Simulation summary

Within HSE06 on r²SCAN geometries, an O atom (bonded to 2 In and 1 Zn; 3.31 Å from the defect) at an O vacancy (charge 0; the missing O was bonded to 2 In and 1 Ga; nearest metals In at 1.4 Å, Ga at 1.7 Å, In at 2.2 Å, Ga at 3.7 Å and Ga at 3.7 Å) in non-crystalline InGaZnO4 (remark: such values missed their lab check; a learned potential made the glass) is found to have a ¹⁷O quadrupole coupling C_Q (eQV_zz/h) of 5.22 MHz.